DFT results

Compound, Space group, Theory, Result
Rh2Si3Bi, "R-3m, no. 166", r²SCAN, volume per atom 18.0 Å³/atom
NiInC, "P3m1, no. 156", r²SCAN, E_f -0.07 eV per atom
SrCdGa4O8, Imm2, r²SCAN, calculated E_g^dir 2.96 eV
V5O6, "C2/m, no. 12", r²SCAN, net magnetic moment μ 0.00 μ_B/atom